{"compound": "Cu15Al4Ge", "space_group": "P4/mmm", "system": "(113) surface", "method": "r2SCAN", "surface energy σ [J/m^2]": 1.54}
{"compound": "Rb₂MnTe₂", "space_group": "Ibam", "system": "(100) slab", "method": "r2SCAN", "surface energy σ [J/m^2]": 0.21}
{"compound": "ScHf₃Si₄", "space_group": "Pm", "system": "(010) slab", "method": "r2SCAN", "surface energy σ [J/m^2]": 1.76}
{"compound": "SrCa6O(PO4)4", "space_group": "R-3m", "system": "(11-20) surface", "method": "r2SCAN", "surface energy σ [J/m^2]": 0.81}
{"compound": "CdBeSe₂", "space_group": "Pna2₁", "system": "(120) slab", "method": "r2SCAN+rVV10", "surface energy σ [J/m^2]": 0.52}
{"compound": "AlSb(BO3)2", "space_group": "C2", "system": "(111) surface", "method": "r2SCAN", "surface energy σ [J/m^2]": 0.91}
{"compound": "Ti₆ZnSb", "space_group": "Pm3̄", "system": "(100) slab", "method": "PBEsol", "surface energy σ [J/m^2]": 1.88}
{"compound": "Sr₄As₂S", "space_group": "I4̄2d", "system": "(112) slab", "method": "r2SCAN", "remark": "may be polar", "surface energy σ [J/m^2]": 0.65}
{"compound": "ordered Sn₀.₁₂₅Ge₀.₈₇₅", "space_group": "P4̄3m", "system": "(111) slab", "method": "r2SCAN", "surface energy σ [J/m^2]": 1.12}
{"compound": "AgHg₂GaSe₄", "space_group": "I4̄2m", "system": "(001) slab", "method": "r2SCAN+rVV10", "surface energy σ [J/m^2]": 0.25}
{"compound": "InSbSe", "space_group": "R3̄m", "system": "(101̄4) slab", "method": "r2SCAN+rVV10", "remark": "perhaps lowered by a distortion", "surface energy σ [J/m^2]": 0.06}
{"compound": "Ag8Hg16In7ZrSe32", "space_group": "P1", "system": "(010) surface", "method": "r2SCAN+rVV10", "surface energy σ [J/m^2]": 0.35}
{"compound": "Zn₁₆HfTi₇O₃₂", "space_group": "C2/m", "system": "(001) slab", "method": "r2SCAN", "surface energy σ [J/m^2]": 1.16}
{"compound": "Ca₇BiZr₈(BO₃)₁₆", "space_group": "P1̄", "system": "(100) slab", "method": "r2SCAN", "remark": "may be polar", "surface energy σ [J/m^2]": 0.70}
{"compound": "VGa15Bi8P8", "space_group": "C2", "system": "(11-1) surface", "method": "r2SCAN+rVV10", "surface energy σ [J/m^2]": 0.83}
{"compound": "cubic SrZrO₃", "space_group": "Pm3̄m", "system": "(110) slab", "method": "r2SCAN", "surface energy σ [J/m^2]": 1.17}
{"compound": "Y₁₂Co₆Si", "space_group": "Im3̄", "system": "(100) slab", "method": "r2SCAN", "surface energy σ [J/m^2]": 1.21}
{"compound": "ThGe₂", "space_group": "Cmmm", "system": "(131) slab", "method": "r2SCAN+rVV10", "surface energy σ [J/m^2]": 1.30}
{"compound": "geikielite (MgTiO₃)", "space_group": "R3̄", "system": "(101̄7) slab", "method": "r2SCAN+rVV10", "surface energy σ [J/m^2]": 1.40}
{"compound": "MoSi2-type FeAl₂", "space_group": "I4/mmm", "system": "(001) slab", "method": "r2SCAN", "surface energy σ [J/m^2]": 1.60}
{"compound": "Mg₂AsN₃", "space_group": "Cmc2₁", "system": "(100) slab", "method": "r2SCAN+rVV10", "surface energy σ [J/m^2]": 1.64}
{"compound": "MgZn₂S₃", "space_group": "Cmc2₁", "system": "(310) slab", "method": "r2SCAN", "surface energy σ [J/m^2]": 0.54}
{"compound": "HfWRe", "space_group": "Cmcm", "system": "(010) slab", "method": "r2SCAN", "surface energy σ [J/m^2]": 2.72}
{"compound": "Ca₃V₂O₈", "space_group": "C2/m", "system": "(310) slab", "method": "r2SCAN", "surface energy σ [J/m^2]": 0.72}
{"compound": "RbTlSe₃", "space_group": "P2₁/c", "system": "(100) slab", "method": "r2SCAN", "surface energy σ [J/m^2]": 0.08}
{"compound": "AgCd2GaS4", "space_group": "Pmn21", "system": "(110) surface", "method": "r2SCAN+rVV10", "surface energy σ [J/m^2]": 0.47}
{"compound": "Co4Al", "space_group": "I4/m", "system": "(312) surface", "method": "r2SCAN", "surface energy σ [J/m^2]": 2.50}
{"compound": "La₂CoO₄", "space_group": "P4₂/ncm", "system": "(111) slab", "method": "r2SCAN", "surface energy σ [J/m^2]": 1.01}
{"compound": "Zr₂ZnGa₂", "space_group": "P4/mbm", "system": "(111) slab", "method": "r2SCAN", "surface energy σ [J/m^2]": 1.82}
{"compound": "MnRh₄", "space_group": "I4/m", "system": "(101) slab", "method": "r2SCAN", "surface energy σ [J/m^2]": 2.46}
{"compound": "Fe₈TaO₄(PO₄)₇", "space_group": "P1", "system": "(101) slab", "method": "r2SCAN+U", "remark": "perhaps lowered by a distortion", "surface energy σ [J/m^2]": 0.58}
{"compound": "Cs₂TiS₃", "space_group": "Cmcm", "system": "(001) slab", "method": "r2SCAN+rVV10", "surface energy σ [J/m^2]": 0.33}